First-principles data

Within r²SCAN+D3(BJ)-ATM, Al substituting for In (4-fold site) in ScIn2S4 in Imma (1 in 8) is found to have a N(E) within ~0.4 eV of EF of 0.329 states/eV per atom.

Within r²SCAN+SOC, LiW15 in Cmmm (middle pair) is found to have a N(E) within ~0.4 eV of EF of 0.418 states/eV per atom.

Within DFT-HSE06, the neutral H interstitial (H_i) in Al2HfTi in P4/mmm (32-atom cell) is found to have a N(E) within ~0.4 eV of EF of 0.519 states/eV per atom.

AsFeMn in P-62m was studied in DFT-HSE06, where its N(E) within ~0.4 eV of EF equals 0.367 states/eV per atom, its degree of spin polarisation around EF equals -11.94 % and its largest single-site spin moment (m_max) equals 3.704 μ_B. When AsFeMn (Cu2Sb type, P4/nmm) is measured, the ordered moment is 3.6 μB (for Mn, M(II) site, mainly Mn).